DFT results

Crystal & Space group & Theory & VB split-off energy [eV] & Hole-band spin splitting [meV] & Energy separation of the spin-split conduction bands [meV] & Spin-splitting coefficient αCB [eV Å] \\
\hline
SrLaAsTe & R3m & r2SCAN + spin-orbit coupling & 0.48 & 0.00 & 0.00 & 0.18 \\